Simulation summary

| formula | space group | case | method | remark | result |
|---|---|---|---|---|---|
| Ti(NH)F* → TiNF* + H* on N/Ti-terminated TiN(100) | - | - | r2SCAN+rVV10//rev-vdW-DF2 | the same calculation in rev-vdW-DF2 missed its lab check; the barrier may be too low, as DFT didn't follow the whole path | forward activation barrier from the adsorbed reactant 1.02 eV |
| cubic AlMo3 | Pm-3n | V_Al–Cl complex, nearest neighbors of Cl: 11 Mo | r2SCAN | - | minimum Cl-Mo distance 2.43 Å; off-centre distance of chlorine from the closest ideal aluminum site (vacated) 0.45 Å |
| aqueous cleavage of the Si-F bond of Si(OSiH3)2(OH)-F (a cluster model of fluorinated SiO2) by water | - | associative reaction in pure water with 3 more waters included explicitly | ωB97M-V/SMD//B3LYP-D4 | this method missed its lab check | Gibbs free energy of the product complex relative to the separated reactants at 25 °C 30.2 kJ/mol |
| amorphous phase of In-Ga-Zn-O with 5:1:6 cation stoichiometry | - | O atom (neighbours Zn at 1.96 Å (which has 3 O), Zn at 1.97 Å (4 O), In at 2.11 Å (5 O), In at 2.16 Å (5 O); 2.71 Å from the defect) at an O vacancy (charge 0; the missing O was bonded to 2 In and 2 Zn; nearest metals Zn at 1.7 Å, In at 1.8 Å, In at 2.0 Å, Zn at 2.4 Å and Zn at 3.1 Å), smeared by 1 eV, energy axis anchored to the peak position measured for ZnO | r2SCAN with half a core hole | such values missed their lab check; a learned potential made the glass | energy of the 5th of 5 peaks in the oxygen K-edge X-ray absorption spectrum 546.0 eV |
| Al atom dissolved interstitially in amorphous NbN | - | initial guess: largest voids, structure relaxed, mean across sites | r2SCAN | this method missed its lab check; a learned potential made the glass; the glass settled further at some sites; single hops understate the barrier to diffusion | activation energy of the lowest-barrier elementary jump 1.64 eV; saddle-point solution energy of the lowest-barrier hop vs. bulk Al 1.53 eV |
| the aqueous cleavage of the Ge-N bond of Ge(OH)3-NH2 (a cluster model of the oxidised surface of a nitride of Ge) by HF | - | 3 further explicit waters, etchant at 1 mol/L, associative path | ωB97M-V/SMD//B3LYP-D4 | this method missed its lab check | relative electronic energy of the pre-reactive complex (separated reactants set to zero) -65.1 kJ/mol; electronic energy of the first transition state (Ge-F bond formation) relative to the separated reactants -55.9 kJ/mol; electronic energy ΔE of the addition intermediate referenced to the free reactants -112.3 kJ/mol; relative electronic energy of the product complex (separated reactants set to zero) -114.9 kJ/mol |
| bare W(110) | - | reaction [C2H6N]* + HfCl4 → Cl* + [C2H6N]HfCl3 at a full inhibitor layer of tris(dimethylamino)(methyl)silane (bound by SiMe(NMe2)3 → SiC5H15N2* + C2H6N*; 1.3 per nm²), 1.48 nm² cell | rev-vdW-DF2//r2SCAN+rVV10 | not checked against measurements; an unconfirmed saddle | transition-state energy referenced to the reactants at infinite separation 1.24 eV; E_a from the adsorbed state 1.64 eV |
| oxidation of the Si–Ge bond in Si(GeH3)(OH)2-GeH3 (a cluster model of SiGe) by aqueous H2O2 in the presence of HF | - | 3 additional explicit water molecules, 1 M preassociated etchant, stepwise oxidation | ωB97M-V/SMD//B3LYP-D4 | this method missed its lab check; the change with temperature is unreliable; ωB97M-V's barriers for Ge and SiGe are far above those from measured etch rates | ΔG‡(80 °C, largest rise from reactants or any earlier minimum) 102.4 kJ/mol; base-10 logarithm of the per-bond Eyring rate in s⁻¹ at 80 °C and a pre-associated etchant concentration of 1 mol L⁻¹ -2.3 |
| isolated Li⁰–Hg⁰ atom pair | - | state: lowest found, energy reference: free atoms | scalar-relativistic ωB97M-V | not checked against measurements | interaction potential at an internuclear distance of 1.5 Å 6.108 eV; interaction potential at an internuclear distance of 1.6 Å 4.341 eV; interaction potential at an internuclear distance of 1.8 Å 2.239 eV; interaction potential at an internuclear distance of 2 Å 1.027 eV; interaction potential at an internuclear distance of 2.2 Å 0.377 eV; interaction potential at an internuclear distance of 2.4 Å 0.053 eV |
| an isolated pair of neutral S and Tc atoms | - | lowest electronic state found | scalar-relativistic r2SCAN | - | highest occupied molecular orbital energy at a separation of 0.25 Å -5.37 eV; highest occupied molecular orbital energy at a separation of 0.3 Å -5.38 eV; highest occupied molecular orbital energy at a separation of 0.35 Å -5.14 eV; highest occupied molecular orbital energy at a separation of 0.4 Å -4.62 eV; highest occupied molecular orbital energy at a separation of 0.45 Å -4.60 eV; highest occupied molecular orbital energy at a separation of 0.5 Å -4.85 eV |
| gas-phase reaction [Ge(OH)2]2 → 2 Ge(OH)2 | - | - | ωB97M-V//PBE0-D3(BJ) | not checked against measurements | ΔH_diss at 298 K 93.3 kJ/mol; free energy change ΔG for the reaction at 298 K, 1 bar 41 kJ/mol; free energy change ΔG for the reaction at 500 K, 1 bar 5 kJ/mol; free energy change ΔG for the reaction at 700 K, 1 bar -29 kJ/mol |
| cubic Ta (tantalum) | Im-3m | freestanding 2.98-nm-thick (100)-oriented thin film, 18-atomic-layer film with current flowing along [011] at 300 K | PBEsol on rescaled r2SCAN geometries | not checked against measurements | width-normalized ballistic conductance at ΔE_F = -0.2 eV 59.6 G₀/nm; width-normalized ballistic conductance at ΔE_F = -0.1 eV 55.1 G₀/nm; width-normalized ballistic conductance at ΔE_F = +0.1 eV 46.5 G₀/nm; width-normalized ballistic conductance at ΔE_F = +0.2 eV 43.8 G₀/nm |
| gas-phase dissociative electron attachment e⁻ + ZnMe(CF3) → ZnMe + CF3⁻ | - | - | ωB97M-V//ωB97X-D3(BJ) | not checked against measurements | thermochemical onset at 0 K 1.45 eV |
| ZrO2 (polar orthorhombic Pca2₁) doped with Ba on 6.25% of the cation sublattice and charge-balanced by vacancies on 3.12% of O sites | - | (111) epitaxial film, +2% biaxial strain, alloy modeled by one Zr30Ba2O62 SQS | PBEsol | not checked against measurements; the polar phase is strongly distorted | theoretical energy band gap (counting any defect levels) 3.60 eV |
| clean NiSi(010) (Pnma setting, b the shortest axis) | - | Cl atom (bonded to Si of the surface) of reacted HCl (split into Cl (on Si) and H (on Si)), surface concentration Γ = 0.89 nm⁻² | PBEsol ΔSCF on r2SCAN+rVV10 geometries | its lab check passed, but had no case like this; the thin slab distorts; the surface is metastable, as it has a lower form; other products may be lower | Cl 2p3/2 BE (vs. E_F, one-point calibration to experiment) 198.65 eV |
| rutile-type TiO2 with 1 Zr substituted for Ti per 8 formula units | - | (001)-oriented film under -2% biaxial strain, space group C2/m | r2SCAN+rVV10 | not checked against measurements | O character of the VBM 0.99; Ti contribution to the conduction band minimum 0.95 |
| SiO2 on Si(001) under 1.5% biaxial tension | - | Si atom (bonded to 3 O at 1.61 to 1.63 Å and 1 Si at 2.35 Å; 0.5 Å into the Si from the interface) in a stack | r2SCAN ΔSCF on HSE06 geometries | atoms' shifts narrowly missed their lab check; one small model of the interface; the frozen core made Si's shifts 12% too large in test molecules | ΔE_B(Si 2p) referenced to the average line position inside the silicon 2.22 eV |
| dissociation of adsorbed AlH2(N(CH3)2) into adsorbed AlH2 and adsorbed N(CH3)2 on Al/Ir-terminated IrAl(110) | - | - | optB88-vdW//rev-vdW-DF2 | this method puts whole depositions too far uphill; a bond is so stretched that an adsorbate may be little more than its pieces | reaction energy with each species adsorbed separately 0.68 eV |
| Ni2Si | Pnma | (011) surface, outer planes as cut: Ni2/Si2/Si2/Ni2 at depths of 0.0/0.2/1.1/1.2 Å, axes: 5.0 × 3.7 × 7.0 Å | rev-vdW-DF2 | not checked against measurements | surface energy per unit area (at mid-range chemical potentials) 2.27 J/m^2; surface energy per unit area (Si-poor limit) 2.44 J/m^2; surface energy per unit area (Si-rich limit) 2.10 J/m^2 |
| first transition state in the aqueous cleavage of the Si-O bond of Si(OH)2(O⁻)-OSiH3 (a cluster model of SiO2 in an alkali) by OH⁻ | - | 3 further explicit waters, etchant at 1 mol/L, associative path; at this point: Si-O forms | B3LYP-D4/C-PCM | continuum solvation is poor at so high a charge | Si-O bond distance (bond to the leaving group) 1.721 Å; imaginary frequency magnitude 207 1/cm; length of the forming Si–O bond 2.293 Å; ∠(incoming group···central atom–leaving group) 169 ° |
| one Ag atom on free-standing monolayer 1H-MoS2 with one S vacancy in the upper face, at 4% biaxial tension | - | where it lands from below | r2SCAN+rVV10 | - | Bader partial charge of silver 0.55 e; local magnetic moment on the Ag atom from Hirshfeld partitioning 0.01 Bohr magnetons; spin moment of the whole cell (N↑ − N↓) 1 Bohr magnetons; shortest Ag-S distance 2.53 Å; shortest Ag-Mo distance 3.10 Å |
| ML GeS (structure type: SnS) | - | in a form with the polar displacement along the diagonal, on its own relaxed lattice | LDA | not checked against measurements | total energy minus that of the polar form 17.30 meV per 4-atom cell |
| Si–Si cleavage step involving two HF molecules in aqueous silicon etching (cluster model SiH(SiH3)2-SiH3) | - | with 3 extra water molecules treated explicitly, 1 mol L⁻¹ preassembled etchant, via an associative pathway | ωB97M-V/C-PCM//B3LYP-D4 | this method missed its lab check | G(reactant complex) − G(separated reactants) at 25 °C 38.3 kJ/mol; ΔG(separated reactants → TS1) for Si-F formation with 2 H transfers at 25 °C 130.8 kJ/mol; free energy of the adduct intermediate relative to the isolated reactants at 25 °C 127.7 kJ/mol; ΔG(separated reactants → TS2) at 25 °C (H transfer with Si–Si bond breaking) 147.7 kJ/mol; Gibbs free energy of the product complex relative to the separated reactants at 25 °C -30.8 kJ/mol |
| the gas-phase reaction ZnI2 + NH3 → ZnI(NH2) + HI | - | - | ωB97M(2)//PBE0-D3(BJ) | not checked against measurements | enthalpy change of the reaction at 298 K 130.6 kJ/mol |